{"compound": "H-covered Si(001)-2×1, strained by −1.5% in its plane", "system": "reaction Si3H8(g) + H* → SiH3* + Si2H6(g) (exchange with a surface group; the molecule's Si atom gives one of its own H atoms to the leaving group, and takes the surface's) at a surface Si atom, 2.29 nm² cell", "method": "r2SCAN+rVV10", "interatomic distance of the newly created Si-Si bond in the reaction product [Å]": 2.34, "Si-H internuclear distance across the new bond in the optimized product structure [Å]": 1.49}